Crystal; Space group; System; Functional; Remark; Result
MgAg2SnSe4; I-42m; -; SevenNet-l3i5 (machine-learned potential); -; "C44 15.79 GPa; max. Γ phonon freq. (computed cell) 257.5 cm^-1; Poisson's ratio (Voigt–Reuss–Hill average) 0.371; longitudinal wave velocity of the polycrystalline aggregate 3.512 km/s; polycrystalline shear wave velocity 1.589 km/s; Debye temperature from elastic constants 174.8 K"
Mg4NiCu2; R-3m, rhombohedral; -; SevenNet-l3i5 (machine-learned potential); without LO-TO splitting; ω_max(Γ) 263 cm^-1
Li2TeF6; P312; -; DFT (PBEsol); -; "ε∞ (isotropic average) 2.638; orientationally averaged refractive index in the long-wavelength limit 1.624; birefringence n∥ − n⊥ relative to the optic axis -0.067"
Ba2HfOS3; Immm; -; DFT (PBEsol); -; ΔHf -2.36 eV/atom
K2Pb2O3; I213; F substituting for O, 1 in 12; HSE06 hybrid DFT; doubtful: it includes the strain energy of another functional's geometry; energy of substitution -0.65 eV
Ta2VFe3; R-3m; neutral Ta-on-V antisite, 24-atom cell; PBEsol+DMFT; -; "largest long-lived d-shell local moment in the paramagnetic state 0.647 Bohr magnetons; largest instantaneous d-shell magnetic moment 1.905 Bohr magnetons"
Ti2GeN; R-3m; -; DFT (PBEsol); -; mean density of states in a window of roughly ±0.4 eV centred on EF 0.653 states/eV per atom
AuCrTe2 (10-10); R-3m, rhombohedral; 6.8 Å thin film; r2SCAN meta-GGA; -; calculated bandgap energy 0.00 eV
Zr2Sn3S7Se3; Cm, monoclinic; two-dimensional crystal, 2-layer slab; MACE-MPA-0+D3(BJ) (machine-learned potential); -; cleaving energy 0.39 J/m2
Y2Zn2Al; P4/mbm, tetragonal; -; PET-MAD-S 1.6 (machine-learned potential); without LO-TO splitting; ω_max(Γ) 213 cm^-1
Zr6CoSi2; P31m, trigonal; neutral silicon-site vacancy, calculated in a cell of 27 atoms; DFT (PBEsol); -; mean density of states in a window of roughly ±0.4 eV centred on EF 1.068 states/eV per atom
Y3AlN; Pm-3m, cubic; indium substitutional on aluminum, 1/8 substitution; r2SCAN meta-GGA; -; energy of substitution -0.61 eV
TiCu4Al; Cmmm, orthorhombic; -; DFT-LDA; -; calculated bandgap energy 0.00 eV
MgCd2Zn2S5; Imm2, orthorhombic; -; DFT (PBEsol); -; frequency of the lowest Γ-point optical mode (negative values denote imaginary frequencies) 42.98 cm^-1
BaMgH4 (110); Cmcm, orthorhombic; 11.8 Å thin film; r²SCAN+SOC; -; valence band maximum below the vacuum level 3.49 eV
Sc4AgZn; P4/mmm; (101) surface, 9.4 Å film; r²SCAN+SOC; -; mean density of states in a window of roughly ±0.2 eV centred on EF 1.462 states/eV per atom